{"compound": "ZrAs₂Te", "space_group": "Pm", "method": "r²SCAN+rVV10", "Bader volume averaged over Zr sites [Å3]": 15.0, "Bader volume averaged over As sites [Å3]": 23.9, "Bader volume averaged over Te sites [Å3]": 38.4}
{"compound": "K₂InAsCl₆", "space_group": "R3", "method": "r²SCAN+rVV10", "basal-plane hole effective mass [mₑ]": 0.19, "effective hole mass along the crystallographic c axis [mₑ]": 0.22}
{"compound": "Ti₂Pd₉Ag", "space_group": "P4/mmm", "method": "r2SCAN meta-GGA", "density of states at the Fermi level [per eV per atom]": 0.53}
{"compound": "LaCoZn", "space_group": "C2/m", "method": "r2SCAN meta-GGA", "electric field gradient Vzz at La [×10²¹ V/m²]": 3.98, "η of the EFG at La": 0.13, "magnitude of the La quadrupole coupling constant [MHz]": 19.8, "highest La NQR frequency [MHz]": 4.24, "electric field gradient Vzz at Co [×10²¹ V/m²]": 4.96, "η of the EFG at Co": 0.39}